Calculated properties

Crystal; Symmetry; Method; E_form [eV/atom]
MnCoAl₂; P4/mmm; PBEsol; -0.40
RhCu2; Cmcm; LDA; 0.11